Simulation summary

- monoclinic CoI3 [C2/m, no. 12], 2D slab, layer count 3: MGGAC ionization energy 6.14 eV
- BaO2 [Cmce], F substituting for O (site 1 of 2), 1 in 16: GGA-PBEsol substitution energy -2.01 eV
- rhombohedral KRuO3 [R-3, no. 148], neutral Ru vacancy, 70-site supercell, all Δμ = 0 relative to the elemental phases: PET-OMAD-S (machine-learned potential) defect formation energy 3.68 eV
- MgCdSeTe [R3m], Bi substituting for Cd, 1 in 16: r²SCAN+rVV10 (remark: doubtful: the moment doesn't fit the electron count, so bands are partly filled on this k-mesh) net spin moment of the cell 0.750 μB, largest spin moment on one atom 0.223 μB
- hexagonal V4AgGaC2(11-20) [P-6m2, no. 187], 5.8 Å thick film: GGA-PBEsol surface energy 2.90 J/m2
- monoclinic Ba2Ta2O7(110) [C2/m, no. 12], 18.6 Å thick film: DFT-LDA (remark: doubtful: it includes the strain energy of another functional's geometry) surface energy 0.56 J/m2
- RbZnInAs2 [C2/m], Ga substituting for Zn, 1 in 6: HSE06 hybrid DFT calculated widest gap near the Fermi level 0.760 eV, calculated gap between filled and empty levels 0.000 eV
- tetragonal MgPd5Zn2 [I4/mmm, no. 139]: r2SCAN meta-GGA volume 14.6 Å³/atom
- orthorhombic V2TiO5(001) [Cmcm, no. 63], 14.6 Å thick film: GGA-PBEsol surface energy 1.18 J/m2
- monoclinic SnGe2Te3 [Cm, no. 8], Ga atom occupying a Ge lattice site (site 4 of 4), site fraction 1/12: r²SCAN+rVV10+SOC (remark: doubtful: it includes the strain energy of another functional's geometry) substitution energy -0.29 eV
- L10 AuCu: GGA-PBEsol density of states within about 0.4 eV of the Fermi level 0.294 states/eV per atom
- cubic LiTl2FeF6 [Fm-3m, no. 225], neutral He interstitial, 30-site supercell, all Δμ = 0 relative to the elemental phases: r²SCAN+rVV10 (remark: doubtful: it includes the strain energy of another functional's geometry) defect formation energy 0.92 eV
- TaRh2Ga [P4/mmm], (110) surface, 4.1 Å film: r2SCAN meta-GGA work function 4.45 eV
- monoclinic YHf5N6(010) [C2/m, no. 12], 14.5 Å thick film: BEEF-vdW (remark: doubtful: it includes the strain energy of another functional's geometry) surface energy 3.02 J/m2
- MoPd2 [Cmcm], (100) surface, 8.2 Å film: MACE-MPA-0 (machine-learned potential) surface energy 1.89 J/m2
- tetragonal ordered Ga0.2Al0.8As(100) [I-4m2, no. 119], 8.0 Å thick film: HSE06 hybrid DFT calculated smallest direct gap 2.297 eV